compound	space group	system	experimental value	method	remark	result
NaCl-type CrC	-	-	-	MACE-MPA-0 (machine-learned potential)	-	shear modulus (Hill average) 124.4 GPa; Young's modulus (Hill average) 333.6 GPa; elastic constant C11 556.4 GPa; elastic constant C12 246.4 GPa; elastic constant C44 107.3 GPa; Poisson's ratio (Hill average) 0.341
rhombohedral Ni2Cr2C	R-3m	-	-	MACE-MPA-0 (machine-learned potential)	-	shear modulus (Hill average) 64.57 GPa; Young's modulus (Hill average) 172.8 GPa; elastic constant C11 260.2 GPa; elastic constant C12 124.1 GPa; elastic constant C13 132.1 GPa; elastic constant C33 313.5 GPa
tetragonal HfGeO4	I-4m2	in the TiGeO4 lattice	-	r²SCAN	-	shear modulus (Hill average) 40.02 GPa; Young's modulus (Hill average) 114.9 GPa; elastic constant C11 508.6 GPa; elastic constant C12 208.2 GPa; elastic constant C13 240.8 GPa
1T-PtS2	P-3m1	-	-	BEEF-vdW	doubtful: it relaxed to a cell whose proportions differ from the given one's by over 8%	shear modulus (Hill average) 19.08 GPa; Young's modulus (Hill average) 47.59 GPa; elastic constant C11 151.8 GPa; elastic constant C12 42.54 GPa; elastic constant C13 9.70 GPa
V2InO6	C2/m	-	-	PET-OMat-S (machine-learned potential)	-	shear modulus (Hill average) 59.56 GPa; Young's modulus (Hill average) 154.6 GPa; Poisson's ratio (Hill average) 0.298; longitudinal speed of sound in a polycrystal 6.550 km/s; transverse speed of sound in a polycrystal 3.515 km/s; elastic Debye temperature 510.9 K
tetragonal SnTiBa2O6	P4/mmm	-	-	PBEsol	-	shear modulus (Hill average) 104.3 GPa; Young's modulus (Hill average) 258.4 GPa; elastic constant C11 296.8 GPa; elastic constant C12 96.49 GPa; elastic constant C13 98.12 GPa
tetragonal ordered Hf0.8Zr0.2Ir	P4/mmm	-	-	PET-OMat-S (machine-learned potential)	-	shear modulus (Hill average) 45.91 GPa; Young's modulus (Hill average) 127.7 GPa; elastic constant C11 234.2 GPa; elastic constant C12 152.3 GPa; elastic constant C13 185.7 GPa; elastic constant C33 259.1 GPa
tetragonal ordered W0.625Mo0.375	P4/mmm	-	-	EAM (force field)	-	shear modulus (Hill average) 142.3 GPa; Young's modulus (Hill average) 366.9 GPa; elastic constant C11 485.2 GPa; elastic constant C12 191.0 GPa; elastic constant C13 192.2 GPa; elastic constant C33 487.8 GPa
orthorhombic Al2InP3	Imm2	in the InAl2As3 lattice	-	r²SCAN	-	shear modulus (Hill average) 42.62 GPa; Young's modulus (Hill average) 99.85 GPa; Poisson's ratio (Hill average) 0.171; longitudinal speed of sound in a polycrystal 6.034 km/s; transverse speed of sound in a polycrystal 3.800 km/s
hexagonal Y2O3	P-3m1	-	Y2O3 (Ia-3): shear modulus = 65 GPa; Y2O3 (cubic, Ia-3): Young's modulus = 173 GPa	SevenNet-0 (machine-learned potential)	-	shear modulus (Hill average) 37.36 GPa; Young's modulus (Hill average) 103.0 GPa; elastic constant C11 230.9 GPa; elastic constant C12 137.0 GPa; elastic constant C13 97.40 GPa; elastic constant C33 174.3 GPa
trigonal Cd6SSe4Te	P3m1	-	-	Stillinger-Weber (force field)	-	shear modulus (Hill average) 29.27 GPa; Young's modulus (Hill average) 73.89 GPa; elastic constant C11 90.82 GPa; elastic constant C12 32.80 GPa; elastic constant C13 29.95 GPa; elastic constant C33 99.00 GPa
tetragonal NpSi3	P4/mmm	-	-	MACE-MPA-0 (machine-learned potential)	-	shear modulus (Hill average) 87.61 GPa; Young's modulus (Hill average) 213.2 GPa; Poisson's ratio (Hill average) 0.217; longitudinal speed of sound in a polycrystal 5.428 km/s; transverse speed of sound in a polycrystal 3.263 km/s; elastic Debye temperature 424.6 K
monoclinic NiPt5Co4	P2/m	-	-	PET-OMat-S (machine-learned potential)	-	shear modulus (Hill average) 95.91 GPa; Young's modulus (Hill average) 240.8 GPa; Poisson's ratio (Hill average) 0.255; longitudinal speed of sound in a polycrystal 4.308 km/s; transverse speed of sound in a polycrystal 2.470 km/s; elastic Debye temperature 343.8 K
trigonal SnMnCl6	P312	-	-	r²SCAN	not the ground state	shear modulus (Hill average) 19.44 GPa; Young's modulus (Hill average) 49.82 GPa; elastic constant C11 60.81 GPa; elastic constant C12 24.58 GPa; elastic constant C13 25.16 GPa; elastic constant C33 71.01 GPa
tetragonal HgGdAsO	P4/nmm	-	-	MACE-MPA-0 (machine-learned potential)	-	shear modulus (Hill average) 24.38 GPa; Young's modulus (Hill average) 67.23 GPa; elastic constant C11 153.3 GPa; elastic constant C12 78.19 GPa; elastic constant C13 61.74 GPa; elastic constant C33 129.1 GPa
orthorhombic Pb4N2Se	Cmcm	-	-	PET-OMat-S (machine-learned potential)	-	shear modulus (Hill average) 21.69 GPa; Young's modulus (Hill average) 56.62 GPa; Poisson's ratio (Hill average) 0.305; longitudinal speed of sound in a polycrystal 2.848 km/s; transverse speed of sound in a polycrystal 1.507 km/s; elastic Debye temperature 175.7 K
tetragonal AlZnCo2Pd2Ti2	P-4m2	-	-	SevenNet-0 (machine-learned potential)	-	shear modulus (Hill average) 30.13 GPa; Young's modulus (Hill average) 84.95 GPa; elastic constant C11 186.2 GPa; elastic constant C12 127.3 GPa; elastic constant C13 151.7 GPa; elastic constant C33 185.5 GPa
rhombohedral Sn2AgPd3Sb6	R-3	-	-	MACE-MPA-0 (machine-learned potential)	-	shear modulus (Hill average) 14.03 GPa; Young's modulus (Hill average) 39.33 GPa; elastic constant C11 83.15 GPa; elastic constant C12 54.40 GPa; elastic constant C13 58.67 GPa; elastic constant C33 89.05 GPa
rhombohedral WV4C4N	R-3m	-	-	PET-MAD-S 1.6 (machine-learned potential)	-	shear modulus (Hill average) 168.4 GPa; Young's modulus (Hill average) 419.7 GPa; elastic constant C11 493.4 GPa; elastic constant C12 154.6 GPa; elastic constant C13 176.0 GPa; elastic constant C33 476.6 GPa
LuSbO3	R3m	-	-	r²SCAN	-	shear modulus (Hill average) 28.98 GPa; Young's modulus (Hill average) 77.41 GPa; Poisson's ratio (Hill average) 0.336; longitudinal speed of sound in a polycrystal 4.141 km/s; transverse speed of sound in a polycrystal 2.060 km/s; elastic Debye temperature 268.9 K
triclinic Pd2IrGe4	P-1	-	-	PET-MAD-S 1.6 (machine-learned potential)	-	shear modulus (Hill average) 51.61 GPa; Young's modulus (Hill average) 135.2 GPa; Poisson's ratio (Hill average) 0.309; longitudinal speed of sound in a polycrystal 4.383 km/s; transverse speed of sound in a polycrystal 2.303 km/s; elastic Debye temperature 298.5 K
monoclinic Ta5Zr3N6	C2/m	in the Ta5Nb3N6 lattice	-	PET-OMat-S (machine-learned potential)	-	shear modulus (Hill average) 152.5 GPa; Young's modulus (Hill average) 393.3 GPa; Poisson's ratio (Hill average) 0.290; longitudinal speed of sound in a polycrystal 6.443 km/s; transverse speed of sound in a polycrystal 3.505 km/s; elastic Debye temperature 507.5 K
tetragonal ordered Zr0.8Ti0.2In	P4/mmm	-	-	SevenNet-0 (machine-learned potential)	-	shear modulus (Hill average) 20.56 GPa; Young's modulus (Hill average) 57.48 GPa; elastic constant C11 104.6 GPa; elastic constant C12 82.22 GPa; elastic constant C13 90.43 GPa; elastic constant C33 117.8 GPa
rhombohedral ZnSrC2O6	R-3	-	-	MACE-MPA-0 (machine-learned potential)	-	shear modulus (Hill average) 28.56 GPa; Young's modulus (Hill average) 76.86 GPa; elastic constant C11 155.4 GPa; elastic constant C12 75.86 GPa; elastic constant C13 54.83 GPa; elastic constant C33 95.91 GPa
In2Ga2SeTe3	R3m	-	-	SevenNet-l3i5 (machine-learned potential)	-	shear modulus (Hill average) 19.26 GPa; Young's modulus (Hill average) 49.99 GPa; elastic constant C11 66.39 GPa; elastic constant C12 27.82 GPa; elastic constant C13 30.93 GPa; elastic constant C33 59.19 GPa
Mg2La2Sb2P	I4/mmm	-	-	MACE-MPA-0 (machine-learned potential)	-	shear modulus (Hill average) 32.52 GPa; Young's modulus (Hill average) 80.88 GPa; elastic constant C11 112.7 GPa; elastic constant C12 34.38 GPa; elastic constant C13 16.59 GPa; elastic constant C33 113.7 GPa
monoclinic Mo5Nb2	C2/m	-	-	PET-OMAD-S (machine-learned potential)	-	shear modulus (Hill average) 79.99 GPa; Young's modulus (Hill average) 215.0 GPa; Poisson's ratio (Hill average) 0.344; longitudinal speed of sound in a polycrystal 5.813 km/s; transverse speed of sound in a polycrystal 2.837 km/s; elastic Debye temperature 377.4 K
trigonal RuGe4	P3121	-	-	r²SCAN	-	shear modulus (Hill average) 43.62 GPa; Young's modulus (Hill average) 115.6 GPa; elastic constant C11 151.2 GPa; elastic constant C12 90.57 GPa; elastic constant C13 76.49 GPa; elastic constant C33 209.6 GPa
Co5B2	Cmmm	-	-	PBEsol	-	shear modulus (Hill average) 109.7 GPa; Young's modulus (Hill average) 288.3 GPa; Poisson's ratio (Hill average) 0.315; longitudinal speed of sound in a polycrystal 6.896 km/s; transverse speed of sound in a polycrystal 3.586 km/s; elastic Debye temperature 578.7 K
Al6PAs5	R3	-	-	PBEsol	-	shear modulus (Hill average) 38.97 GPa; Young's modulus (Hill average) 99.55 GPa; elastic constant C11 131.9 GPa; elastic constant C12 52.22 GPa; elastic constant C13 37.88 GPa
tetragonal ordered NbMo0.5W0.5Se5	P-4m2	-	-	PET-OMAD-S (machine-learned potential)	-	shear modulus (Hill average) 16.28 GPa; Young's modulus (Hill average) 43.49 GPa; elastic constant C11 73.53 GPa; elastic constant C12 30.96 GPa; elastic constant C13 29.62 GPa; elastic constant C33 69.60 GPa
orthorhombic Al2STe2	Imm2	-	-	BLYP	-	shear modulus (Hill average) 14.01 GPa; Young's modulus (Hill average) 33.63 GPa; Poisson's ratio (Hill average) 0.200; longitudinal speed of sound in a polycrystal 3.288 km/s; transverse speed of sound in a polycrystal 2.013 km/s